DFT results

aluminum arsenide (AlAs) (F4̄3m), 1/2[11̄0](111) slip, glide set by HSE06 on r2SCAN geometries (remark: not checked against measurements) → unstable stacking fault energy (also relaxed sideways) 1357 mJ/m²
CoAl intermetallic (Pm3̄m), 1/2[111̄](112) slip by LDA on r2SCAN geometries (remark: not checked against measurements) → unstable stacking fault energy (relaxed only along the normal) 1488 mJ/m², fault energy after the whole slip (relaxed only along the normal) 1572 mJ/m²
gallium antimonide (GaSb) (F4̄3m), 1/6[112̄](111) slip, glide set, biaxially compressed by 2% parallel to the slip plane by PBEsol on r2SCAN geometries (remark: not checked against measurements) → unstable stacking fault energy (relaxed only along the normal) 1114 mJ/m², fault energy after the whole slip (relaxed only along the normal) 42.9 mJ/m²
RuGa intermetallic (Pm3̄m), 1/2[11̄1](110) slip by LDA on r2SCAN geometries (remark: not checked against measurements) → unstable stacking fault energy (relaxed only along the normal) 858 mJ/m², fault energy after the whole slip (relaxed only along the normal) 677 mJ/m²